With r2SCAN, we obtain for Ba3SeO6 (R-3) a net magnetization of 0.00 μB per atom.

Calculations on Hg2ZnSe2I2 (C2) with the RPA on formation and cohesion (on r2SCAN's orbitals) yield an E_f (RPA) of -0.45 eV per atom and a cohesive energy in the random-phase approximation of 1.73 eV per atom.

With HSE06, we obtain for CuCo2O4 (I41/amd) a largest atom-resolved magnetic moment of 0.75 μB, a μ0M of 0.00 T and an energy gain of the FM state over the most stable alternative spin configuration of -5 meV per magnetic atom.

Calculations on Ba3YInSb4 (P63/mmc) with r2SCAN yield a ρ of 5.42 g/cm³, an energy relative to competing phases of 285 meV atom⁻¹, an energy of cohesion of 3.44 eV per atom and a N(EF) of 0.54 per eV per atom.

Calculations on U2TiC2 (C2/m) with r2SCAN yield a largest atom-resolved magnetic moment of 0.94 μB, a μ0M of 0.10 T, a Fermi-level spin polarization magnitude of 8 % and an energy gain of the FM state over the most stable alternative spin configuration of -4 meV per magnetic atom.

Calculations on Nb7C2 (I4/mmm) with r2SCAN yield a formation enthalpy of -0.29 eV per atom.

Calculations on WSeF2 (P4/mbm) with r2SCAN+U+rVV10 yield a volume of 19.1 Å^3/atom.

Calculations on the (100) surface of Sb2O5 (C2/c) with r2SCAN yield an E_surf of 0.97 J/m2.

With r2SCAN+U, we obtain for FeF4 (Fdd2) a formation enthalpy of -2.07 eV per atom.

Calculations on Ti11CrGa6 (P-31m) with PBEsol+DMFT at 600 K with a fixed double counting, paramagnetic yield a DMFT bandgap Eg in the PM phase of 0.0 eV, a mass renormalisation factor within DMFT of 1.35, an electronic specific heat coefficient γ per formula unit from dynamical mean-field theory of 78.0 mJ/(mol K²), an instantaneous local moment (DFT+DMFT) of 2.08 μB and a long-lived local magnetic moment (DMFT) of 0.69 μB.

With r2SCAN, we obtain for Mn3CuGa2 (P-3m1) (remark: the magnetic order is undecided) a largest atom-resolved magnetic moment of 3.68 μB, a μ0M of 0.48 T, a Fermi-level spin polarization magnitude of 17 % and an energy gain of the FM state over the most stable alternative spin configuration of -7 meV per magnetic atom.

With r2SCAN, we obtain for antiperovskite Mn3CuN a shear modulus of 99 GPa and a Young's modulus (Y) of 237 GPa.

With r2SCAN, we obtain for TiVPd2Si2 (P2_1/m) a largest atom-resolved magnetic moment of 1.71 μB, a μ0M of 0.00 T, a Fermi-level spin polarization magnitude of 0.00 % and an energy gain of the FM state over the most stable alternative spin configuration of -65 meV per magnetic atom.

Calculations on GeW2S6 (Pm) with r2SCAN+rVV10 yield a net magnetization of 0.00 μB per atom.

With r2SCAN+rVV10, we obtain for AsTeO4Br (Pnma) a formation enthalpy of -1.05 eV per atom.

With r2SCAN+U, we obtain for Zn3VO5 (P2_1) a volume of 13.2 Å^3/atom.

Calculations on CsAuCd2 (R3m) with HSE06 yield a computed electronic band gap of 0.00 eV.

Calculations on marcasite RuP2 with r2SCAN+rVV10 yield a net magnetization of 0.00 μB per atom.

With r2SCAN, we obtain for YCu3Ge2 (P-3m1) a volume of 15.9 Å^3/atom.

Calculations on LiGeTe2 (R-3m) with r2SCAN+rVV10 yield a formation enthalpy of -0.41 eV per atom.

Calculations on LaPtNbO6 (P-1) with HSE06 yield a net magnetization of 0.00 μB per atom.

With r2SCAN, we obtain for SrCoPd (Pnma) a volume of 21.9 Å^3/atom.

Calculations on Cr6C (P4/mmm) with r2SCAN yield a ρ of 6.55 g/cm³, an energy relative to competing phases of 88 meV atom⁻¹, an energy of cohesion of 3.99 eV per atom and a N(EF) of 0.20 per eV per atom.

In the lab, B2S3 (phase not stated) shows a density of 1.93 g/cm³ and a cohesive energy of 4.4 eV per atom (heats of formation). With r2SCAN, we obtain for B2S3 (P1) a ρ of 0.82 g/cm³, an energy relative to competing phases of 28 meV atom⁻¹ and an energy of cohesion of 4.72 eV per atom.

With r2SCAN+rVV10, we obtain for PtWCl6 (C2/m) a volume of 24.2 Å^3/atom.

With r2SCAN+rVV10, we obtain for ReBrCl3 (Pbca) a largest atom-resolved magnetic moment of 1.63 μB and an energy gain of the FM state over the most stable alternative spin configuration of -12 meV per magnetic atom.

With r2SCAN, we obtain for the (111) surface plane of Cr2IrO6 (P4_2/mnm) an E_surf of 1.62 J/m2.

With r2SCAN+rVV10, we obtain for GaP3N6 (P4_32_12) a volume of 10.6 Å^3/atom.

Calculations on Ru3Ge (P2_1) with r2SCAN yield a formation enthalpy of -0.10 eV per atom.

With r2SCAN+rVV10, we obtain for Zr3O7 (Pmmn) a largest atom-resolved magnetic moment of 0.56 μB, a μ0M of 0.00 T and an energy gain of the FM state over the most stable alternative spin configuration of -13 meV per magnetic atom.

Calculations on MgFeCo2 (R3m) with r2SCAN yield a volume of 13.4 Å^3/atom.

With the learned potential PET-MAD, at its own relaxed structure and not DFT's, we obtain for Al2TeS4 (Pnnm) an equilibrium volume predicted by a machine-learned interatomic potential of 23.71 Å^3/atom, a ML-potential energy of formation for structures optimised with the same potential of -0.835 eV per atom and a ML-potential decomposition energy (negative if stable, all structures relaxed with the same potential) of 54 meV atom⁻¹.